DFT results

## Si3N4 (amorphous), one Ne atom, single-cell bottleneck in a ring containing 6 silicon and 6 nitrogen atoms, center-to-nearest-atom distance 1.69 Å in the pristine glass, closest approach 2.15 Å between Ne and N, evaluated at the transition state
r2SCAN+rVV10 results
remark: a learned potential made the glass; bonds of the glass change; the top is approximate, as no saddle converged
Bader atomic charge Q(Ne): -0.09 e
largest atomic displacement u_max (glass atoms only): 0.82 Å
distortion energy of the glass matrix: 2.01 eV

## amorphous Al2O3, one Ne atom, at one cell's bottleneck, in a ring of 6 Al and 6 O atoms, centred 0.68 Å from the nearest atom of the undisturbed glass, closest contact Ne to O 2.17 Å, at the transition state
r2SCAN+rVV10 results
remark: a learned potential made the glass; bonds of the glass change
Bader atomic charge Q(Ne): -0.06 e
largest atomic displacement u_max (glass atoms only): 1.72 Å
distortion energy of the glass matrix: 2.40 eV
strain energy still stored in the matrix after removal of the gas species: 1.90 eV

## SiO2 (amorphous), one Ne atom, site of lowest insertion energy in one supercell, nearest atom of the unperturbed glass 2.82 Å from its center, tightest contact Ne–O 2.84 Å, thermal motion neglected
r2SCAN+rVV10 results
remark: a learned potential made the glass
Bader atomic charge Q(Ne): -0.02 e
largest atomic displacement u_max (glass atoms only): 0.02 Å
distortion energy of the glass matrix: 0.00 eV

## H-containing amorphous SiBCN (8 at.% H, simulated as Si28B24N54C8H10), one Ne atom, transition state at the bottleneck of one cell, in a ring of 4 Si, 3 B and 7 N atoms, centered 1.85 Å from the nearest atom of the unperturbed glass, shortest contact Ne–N 2.25 Å
r2SCAN+rVV10 results
remark: the glass is a bond-switching model
Bader atomic charge Q(Ne): -0.06 e
largest atomic displacement u_max (glass atoms only): 0.51 Å
distortion energy of the glass matrix: 0.47 eV